First-principles data

| compound | symmetry | case | method | result |
|---|---|---|---|---|
| Mn2Fe2PdNi11 | #38 | +1% equibiaxial strain in (100) | SevenNet-l3i5 (machine-learned potential) | strain energy 1.266 meV/atom; ⟨σ_∥⟩ (tension positive) 1.740 GPa |
| ordered Hf0.5Ti0.5S2 | - | nanosheet | HSE06 | calculated band-gap energy 1.33 eV |
| PbSn4Te5 | #139 | under uniaxial strain of +3% in the [100] direction, other dimensions fixed | PBEsol | average distance from each atom to its closest neighbor 3.145 Å; smallest first-neighbour distance of tin 3.127 Å; longest Sn bond length in the first coordination shell 3.211 Å |
| ZrSiC2 | #186 | under uniaxial strain of -2.25% in the [0001] direction, other dimensions fixed | HSE06@PBE | calculated direct gap E_g,dir 1.683 eV |